Calculated properties

r²SCAN with HSE06 band edges run on calcium metagermanate wollastonite, antisite Ge on the Ca sublattice, 2i site at (0.26, 0.43, 0.71), under the growth conditions most favorable for the defect (remark: further charges may be stable) finished: energy of defect formation with the Fermi level at the gap centre = 1.34 eV
r²SCAN+U+rVV10 run on monoclinic ferrous tetrafluoroborate (Fe(BF4)2) in C2/m, no. 12, (100)-oriented surface, half a layer of F termination above B, half a layer of F and 2 F, from the bulk band edges finished: CBM depth below vacuum = 5.0 eV
r²SCAN with HSE06 band edges run on monoclinic GaZnBaF7 in P2_1/c, no. 14, F-site O, Wyckoff 4e, fractional coordinates (0.02, 0.52, 0.73), defect formation energy minimized over allowed chemical potentials finished: energy of defect formation with the Fermi level at the gap centre = 1.42 eV
DFT (r2SCAN) run on trigonal Al2MgSi2(10-10) surface in P-3m1, no. 164, AlSi termination above AlSi finished: work function Φ = 5.1 eV
hybrid DFT (HSE06) run on gallium(III) nitride (GaN), pair made of Ga-site C and N-site C (remark: the host may rearrange around C_Ga–C_N(+3)) finished: Eb (energy released on pairing) for C_{Ga}⁺² + C_{N}⁺¹ -> (C_{Ga}-C_{N})⁺³ = 2.39 eV
hybrid DFT (HSE06) run on sinoite (disilicon dinitride oxide), (010)-oriented surface, 2 N termination above 2 Si, from the bulk band edges finished: CBM depth below vacuum = 1.2 eV
RPA+ on r²SCAN's orbitals run on 3C-silicon carbide, diffusion of C-site O via C vacancies, charge state +2 (remark: this method missed its lab check) finished: migration energy Em for 3D transport = 5.08 eV
hybrid DFT (HSE06) run on InGaZnO4 in P2/m, Sn on In's site next to interstitial F, an ordered alloy (remark: Sn_In–F_i(0) is lower with its parts further apart; Sn_In–F_i can rearrange into a lower defect; shallow levels aren't counted) finished: lowest charge at which the defect is stable = 0 e
DFT (r2SCAN) run on monoclinic Pd2BaS4(001) surface in P2_1/m, no. 11, half a layer of Ba2S2 termination above S, from the bulk band edges finished: ionisation energy = 3.4 eV
r²SCAN with HSE06 band edges run on Ba2SrTeO6 in R-3, N on O's site finished: emission bandwidth at 300 K for electron capture by a center of charge 0 = 0.66 eV
DFT (r2SCAN) run on rhombohedral ScYN2(10-14) surface in R-3m, no. 166, ScYN2 termination above ScYN2 finished: mean in-plane tensile surface stress = 2.9 N/m
hybrid DFT (HSE06) run on orthorhombic zinc silicon nitride in Pna2_1, no. 33, vacancy on the N sublattice, 4a position with (x, y, z) = (0.11, 0.15, 0.41) (remark: further charges may be stable) finished: (-1/-2) CTL above the VBM = 4.70 eV, (-1/-2) CTL below the CBM = 0.13 eV